Simulation summary

We ran LDA on BrCaI3Sr [C2/m] (remark: doubtful) and found that its conduction-band effective mass is 0.65 m_e. We ran PBEsol on Cs2Pb2I4ClBr [Amm2] and found that its conduction-band effective mass is 0.18 m_e. When Ba2O6PbZr [Fm-3m] is calculated with r²SCAN, the conduction-band effective mass is 0.38 m_e. We ran PBEsol on AlHgISe [P3m1] (remark: doubtful: it relaxed to a cell whose proportions differ from the given one's by over 8%) and found that its conduction-band effective mass is 0.18 m_e. When AlGaMgS2SeTe [P1] is calculated with N12, the conduction-band effective mass is 0.28 m_e. When Ag2BaP2Sr [P-3m1] is calculated with HSE06 (remark: doubtful), the conduction-band effective mass is 0.98 m_e. When antiperovskite BiMg3N is calculated with MVS, the conduction-band effective mass is 0.23 m_e. We ran r²SCAN+rVV10 on HfOHI [R-3m] and found that its conduction-band effective mass is 0.80 m_e. When HfO10Ta2W [P4mm] is calculated with r²SCAN+rVV10, the conduction-band effective mass is 1.01 m_e. We ran AM05 on Ge3S2Sn3Te4 [Cm] (remark: doubtful: the gap is so narrow that the bands may be inverted) and found that its conduction-band effective mass is 0.24 m_e. We ran LDA on Cs3KAuCl3 [P4/mmm] and found that its conduction-band effective mass is 0.77 m_e. When Cd2GeP4Si [I-4] is calculated with GLLB-SC, the conduction-band effective mass is 0.26 m_e. We ran MS2 on C5CrSi3Ti [P3m1] and found that its conduction-band effective mass is 0.72 m_e. We ran PBEsol on K3AgCl4 [Cmmm] and found that its conduction-band effective mass is 0.42 m_e. We ran r²SCAN+D3(BJ)-ATM on Ag2Li2O4Zr [C2/m] and found that its conduction-band effective mass is 0.46 m_e. When MgCdZn2S4 [Cm] is calculated with PBEsol, the conduction-band effective mass is 0.17 m_e. When Be2HgTe6Zn3 [P3m1] is calculated with MS0, the conduction-band effective mass is 0.11 m_e. We ran LDA on K2PtSe2 [Cmc21] and found that its conduction-band effective mass is 0.58 m_e. When BrF3I4 [Imm2] is calculated with r²SCAN+D3(BJ), the conduction-band effective mass is 0.65 m_e. When Al2Se5 [I4/m] is calculated with PBEsol+D3(BJ), the conduction-band effective mass is 0.57 m_e. We ran GLLB-SC on MgPb2SnSe4 [C2/m] and found that its conduction-band effective mass is 0.24 m_e. We ran PBEsol on AlCu2InTe4 [I-4] and found that its conduction-band effective mass is 0.06 m_e. We ran rMS-RPBEl on Ca2LiOSb [P4/mmm] and found that its conduction-band effective mass is 0.17 m_e. We ran PBEsol+U on PbNb2O6 [C2/m] and found that its conduction-band effective mass is 0.90 m_e. We ran HLE17 on LiAgIn2Se4 [I-4] and found that its conduction-band effective mass is 0.25 m_e. We ran TASK on AgInTe5Zn3 [P1] and found that its conduction-band effective mass is 0.16 m_e. When Ba4SnSiO8 [Pm] is calculated with PBEsol, the conduction-band effective mass is 0.56 m_e. We ran PBEsol on BeC4Mg [Cmmm] and found that its conduction-band effective mass is 0.39 m_e. When Br6Cs2MgSr [Fm-3m] is calculated with r²SCAN, the conduction-band effective mass is 0.32 m_e. When AgAl2LiS4 [I-42m] is calculated with r²SCAN, the conduction-band effective mass is 0.30 m_e. When Cd2HgS6Zn3 [P3m1] is calculated with HSE06, the conduction-band effective mass is 0.17 m_e. We ran PBEsol on Au2Bi2CsRb3 [Pm] and found that its conduction-band effective mass is 0.22 m_e.